Computed values

| Crystal | Space group | Functional | Result |
|---|---|---|---|
| Bi₃Ga₄Sb | I4mm, No. 107 | PBEsol | density 8.434 g/cm³; mean distance to the nearest neighbour 2.875 Å; lattice constant a 6.532 Å; lattice constant c 9.483 Å; mean distance from the Ga site to its 12 nearest neighbours 3.314 Å |
| SnIn₂Au₂Sb | R3m, No. 160 | optB86b-vdW | density of states within about 0.2 eV of the Fermi level 0.365 states/eV per atom |